hybrid DFT (HSE06) gives MgSn2O5 (Cmcm, No. 63) a magnetic moment of 0.00 μB per atom. DFT (r2SCAN) gives MnGaAl (P4/nmm, No. 129) a volume per atom of 14.9 Å3/atom.